Simulation summary

| formula | symmetry | case | theory | calculated E_gap [eV] |
|---|---|---|---|---|
| monoclinic Cl4 F2 Sn1 Tl2 | C2/m | +2% biaxial strain in the (001) plane, other dimensions held | hybrid DFT (HSE06) | 4.1 |
| monoclinic Hg1 Pb2 S5 Sn2 | Cm | +1.5% biaxial strain in the (001) plane, other dimensions held | HSEsol | 1.0 |
| rhombohedral C2 N2 Nb1 Ti3 | R-3m | - | DFT (r2SCAN) | 0.0 |
| Ru2Al3 | I4/mmm | +0.75% uniaxial strain along [100] | WC | 0.0 |